{"formula": "chromium diselenide (CrSe2)", "case": "nanosheet, parallel-stacked bilayer, Se on top of Cr", "xc": "r2SCAN+rVV10", "vacuum work function [eV]": 6.06}
{"formula": "In2Te3", "case": "sheet", "xc": "PBE+D3(BJ)", "vacuum work function [eV]": 5.30}
{"formula": "TaSTe", "case": "nanosheet, double layer, interlayer rotation 180°, S at the Te top site", "xc": "LDA", "remark": "doubtful", "vacuum work function [eV]": 4.33}
{"formula": "PtNiSe2", "case": "nanosheet, bilayer, 180° twist, Se on top of Se", "xc": "optB88-vdW", "remark": "doubtful", "vacuum work function [eV]": 5.20}
{"formula": "vanadium(IV) sulfide (VS2)", "case": "nanosheet, bilayer, 180° twist, S on top of S", "xc": "LDA", "vacuum work function [eV]": 5.76}
{"formula": "PtClBr", "case": "nanosheet", "xc": "PW91", "remark": "doubtful", "vacuum work function [eV]": 5.33}
{"formula": "cobalt ditelluride (CoTe2)", "case": "nanosheet, 2L, parallel orientation, Te eclipsing Te", "xc": "r²SCAN", "vacuum work function [eV]": 5.10}
{"formula": "ScBiSe2Te", "case": "sheet, two layers, turned 180°, Te over a deeper Se", "xc": "PBE+D3(BJ)", "vacuum work function [eV]": 6.18}